Crystal & Space group & Case & Method & Remark & Result \\
\hline
LiMg2InF8 & P2/c, no. 13 & - & r²SCAN & - & formation energy -3.37 eV per atom \\
TaV2Si & P42/mmc & - & r²SCAN & - & crystallographic density Dx 9.06 g/cc; decomposition energy (negative if stable) 173 meV per atom; cohesive energy of the solid 5.86 eV per atom; density of states at the Fermi level 1.10 per eV per atom \\
MgAuAl & F-43m, no. 216 & - & r²SCAN & - & bulk modulus 85 GPa \\
Cu2Ti5O11 & P-1 & - & r2SCAN+U & - & formation energy -2.78 eV per atom \\
rock-salt LaO & Fm-3m & (100) surface & r2SCAN+rVV10 & - & electron work function 2.67 eV \\
UV2O7(SeO3) & P-1, no. 2 & - & r2SCAN+rVV10 & - & formation energy -2.32 eV per atom \\
CaF2-type CoSi2 & - & (111) surface & r²SCAN & on (111), nearest to Co & r2SCAN E_act for surface dissociation of H2 (gas-phase initial state) 0.52 eV; ETS for H2 dissociation in r2SCAN 0.52 eV \\
Cd3(BO3)2 & Pnnm & - & DD-r2SCANH with spin-orbit coupling & - & Eg^dir − Eg (DD-r2SCANH) 0.00 eV \\
RaSi2S5 & Fd-3m, no. 227 & - & HSE & - & theoretical Eg^dir 3.84 eV; theoretical band gap including spin-orbit coupling 3.80 eV \\
SmScS3 & Pnma, no. 62 & - & r²SCAN & 4f levels left out & theoretical VBM–CBM gap 2.23 eV \\
CuCr2O4 & I4_1/amd, no. 141 & (103) surface & r2SCAN+U & may be polar & specific surface energy 1.54 J/m² \\
TiV9O25 & P1, no. 1 & - & r2SCAN+U & - & bulk modulus 30 GPa \\
Pd4Pt2Au3Bi & P4mm, no. 99 & - & r2SCAN+rVV10 & - & volume per atom 16.4 Å³ per atom \\
BaCu2SnS4 & Ama2, no. 40 & - & HSE & - & total magnetic moment per atom 0.00 μB/atom \\
MnRh2Al4 & R-3m, no. 166 & - & r²SCAN & - & crystallographic density Dx 5.93 g/cc; decomposition energy (negative if stable) -8 meV per atom; cohesive energy of the solid 4.88 eV per atom; density of states at the Fermi level 0.28 per eV per atom \\
Ba5Ru2O9I2 & P6_3mc, no. 186 & - & HSE & - & theoretical Eg^dir 2.56 eV \\